Calculations on NiWP (P-62m, no. 189) with DFT-r2SCAN yield a plasma energy of 2.9 eV, a root mean square Fermi speed of 0.21 ×10⁶ m/s, a coupling weighted logarithmic mean phonon energy of 19 meV, a coupling weighted root mean square phonon energy of 26 meV, a lambda times mean square phonon energy of 610 meV² and a phonon energy below which half of lambda lies of 17 meV.